First-principles data

Crystal; Space group; Functional; Average of the 6 shortest interatomic distances from the V site [Å]
WV2S5Te; Cm; r²SCAN+D3(BJ); 2.407
ZrV2S5Se; Cm; r²SCAN+rVV10; 2.407